Calculated properties

Crystal; Space group; System; Theory; Surface energy [J/m2]
SrPtSb-type BaPtAs; -; (11-22) facet; DFT (r2SCAN); 0.70
La3Si2; P4/mbm; (110) facet; DFT (PBE); 0.93